Simulation summary

an NMR calculation (GIPAW in r2SCAN-L) predicts that Na₂Si₄O₉ (sodium tetrasilicate) (P2₁/c) (element: Si) has a largest ²⁹Si shielding span of 123 ppm.